Calculated properties

* Cr3Si-type Mo3Pt, Nb(Mo) center, site fraction 1/24: PET-OMat-S (machine-learned potential) substitution energy -0.3 eV
* Sc4Sb3S (Cmmm): vdW-DF3-opt2 volume 23 Å³/atom
* Zr6AlAs2, film with its surfaces parallel to the (10-10) planes, approximately 13 Å thick, indexed in the ordered unit cell, with Hf on the outermost Zr sites: HISS calculated band gap 0.0 eV
* PtPd2Te6, film with its surfaces parallel to the (11-20) planes, ~10 Å thick ({10-10} of the parent hexagonal lattice), outermost Te replaced by Se: GGA-PBEsol work function 5.3 eV
* LuFe2 (P63/mmc), Ti(Lu) center, 8.33% Ti-doped: r²SCAN (remark: doubtful) density of states within about 0.4 eV of the Fermi level 0.930 states/eV per atom, spin polarisation near the Fermi level -57.79 %, net spin moment of the cell 44.15 μB, largest spin moment on one atom 2.523 μB
* SrCa3Rh (P-1), neutral V(Ca) center (10-fold site), cell size N_atoms = 30: HSE density of states within about 0.4 eV of the Fermi level 0.566 states/eV per atom
* Zr2N (I41/amd): PET-OMat-S (machine-learned potential) formation energy -1.3 eV/atom
* ScNiP (Pnma), (100) surface, 6.3 Å film: r²SCAN mean distance to the nearest neighbour 2.323 Å, distance between the film's outermost nuclei 5.697 Å, shortest distance between two atoms 2.175 Å